* Ti<sub>2</sub>S<sub>2</sub>TeSe in P3m1: PBE+D3(BJ) density 4.934 g/cm³, mean distance to the nearest neighbour 2.486 Å, lattice constant a 3.462 Å, lattice constant c 23.75 Å, mean distance from the Ti site to its 6 nearest neighbours 2.532 Å
* Li<sub>2</sub>SbNbO<sub>6</sub> in R3: GGA-PBE density 5.019 g/cm³, mean distance to the nearest neighbour 1.976 Å, lattice constant a 5.187 Å, lattice constant c 13.82 Å, mean distance from the Sb site to its 6 nearest neighbours 2.008 Å